Computed values

Compound & Space group & Functional & Remark & Hole eff. mass (directional harmonic avg.) [mₑ] \\
\hline
Cs2BaMg2S4 & C2/m & DFT-PBEsol & doubtful & 1.263 \\